{"formula": "tetragonal Cs₅AuO₂Te", "sg": "P4/mmm", "case": "-0.75% uniaxial strain along [001]", "xc": "ωB97X", "computed energy gap [eV]": 6.22}
{"formula": "orthorhombic BaSr₂S₃", "sg": "Immm", "xc": "TASK", "computed energy gap [eV]": 3.83}
{"formula": "SnTe", "sg": "Pnma", "case": "+0.5% uniaxial strain along [010]", "xc": "rev-vdW-DF2", "remark": "doubtful: the gap is so narrow that the bands may be crossed or inverted", "computed energy gap [eV]": 0.05, "measured": "unstrained SnTe (Fm-3m): band gap 0.18 eV"}
{"formula": "trigonal AlBN₂", "sg": "P3m1", "xc": "GW (G0W0 from PBE)", "computed energy gap [eV]": 5.57}
{"formula": "monoclinic SrCaLa₂Ag₂Se₆", "sg": "Pm", "case": "on the lattice of SrCaLa2Ag2Te6", "xc": "HSE", "computed energy gap [eV]": 2.15}
{"formula": "rhombohedral Pd₄ZnO₈", "sg": "R3̄m", "xc": "PBEsol+DMFT", "computed energy gap [eV]": 0.76}
{"formula": "hcp Co", "sg": "P63/mmc", "case": "-0.8% uniaxial strain along [1-100]", "xc": "HSE", "computed energy gap [eV]": 0.00, "measured": "unstrained Co (P63/mmc): band gap 0 eV (a metal, no gap)"}
{"formula": "2H-NbSe2", "sg": "P63/mmc", "case": "+4.5% uniaxial strain along [1-100], other dimensions held", "xc": "HSE06+D3(BJ)", "computed energy gap [eV]": 0.00, "measured": "unstrained NbSe2 (P63/mmc): band gap 0 eV (a metal, no gap)"}
{"formula": "Hf3TaS2Te5Se", "sg": "Pm", "case": "+3% biaxial strain in the (010) plane", "xc": "rVV10", "computed energy gap [eV]": 0.00}
{"formula": "Fe5Co2Ni", "sg": "R3m", "xc": "PBEsol+DMFT", "computed energy gap [eV]": 0.00}
{"formula": "tetragonal SrRhIrGe₂", "sg": "I4̄m2", "case": "+1.5% biaxial strain in the (110) plane, other dimensions held", "xc": "N12", "computed energy gap [eV]": 0.00}
{"formula": "tetragonal Ta₃V₃In₂", "sg": "I4mm", "xc": "r²SCAN+SOC", "computed energy gap [eV]": 0.00}
{"formula": "orthorhombic Cs₂PdS₂", "sg": "Cmc2₁", "xc": "HSE", "computed energy gap [eV]": 2.24}
{"formula": "hexagonal Ag₃Sn", "sg": "P6₃/mmc", "case": "-0.8% biaxial strain in the (10-10) plane", "xc": "GGA-PBEsol", "computed energy gap [eV]": 0.00, "measured": "unstrained Ag3Sn (Pmmn): band gap 0 eV (a metal, no gap)"}
{"formula": "cubic ZnTiF₆", "sg": "Fm3̄m", "xc": "TASK", "computed energy gap [eV]": 5.11}
{"formula": "orthorhombic CuAlS₂", "sg": "Fdd2", "xc": "HSEsol", "computed energy gap [eV]": 3.10, "measured": "CuAlS2 (I-42d): band gap 3.6 eV (direct)"}